Calculated properties

crystal; symmetry; system; functional; calculated band gap Eg [eV]
CuCo2Al3; I4/mmm; -; HSE; 0.00
PtCo2PdGe2; Amm2; at a pressure of 3 GPa; PBEsol+DMFT; 0.00